According to transition-state theory on rev-vdW-DF2//r2SCAN+rVV10 (no better than guessing on published processes), the initial uptake of MoCl5 after the inhibitor acetylacetone (enol) (100 Pa; a full layer wherever it stays) on bare Mo(110) vs. β-Si₃N₄(0001) (6.0 nm⁻² OH, 6.0 nm⁻² NH) (precursor partial pressure 10 Pa) (remark: this method missed its lab check on sticking probabilities; first steps on ideal surfaces, not a film's selectivity; the limits are for a further step that takes 1 s or no time; the slab has a lower form; this approach missed its lab check on selectivity; uptake on Mo(110) is rough; uptake on hydroxylated Si3N4 may be too high) has a lower limit of log10 of the uptake rate on Mo(110) over that on hydroxylated Si₃N₄ at 250 °C of -1.5, a lower limit of log10 of the uptake rate on Mo(110) over that on hydroxylated Si₃N₄ at 400 °C of -4.2, a lower limit of log10 of the uptake rate on Mo(110) over that on hydroxylated Si₃N₄ at 550 °C of -5.9, an upper limit of log10(uptake rate on Mo(110) / uptake rate on hydroxylated Si₃N₄) at 250 °C of 6.5, an upper limit of log10(uptake rate on Mo(110) / uptake rate on hydroxylated Si₃N₄) at 400 °C of 2.3 and an upper limit of log10(uptake rate on Mo(110) / uptake rate on hydroxylated Si₃N₄) at 550 °C of 1.8.